Calculated properties

compound; functional; result
PtSe2/SnSe2 heterobilayer; r2SCAN+rVV10 with HSE06 band edges; conduction band lineup (PtSe2 measured from SnSe2) 0.967 eV
GaSe/GeI2 heterobilayer; r2SCAN+rVV10 with HSE06 band edges; conduction band lineup (GaSe measured from GeI2) 0.241 eV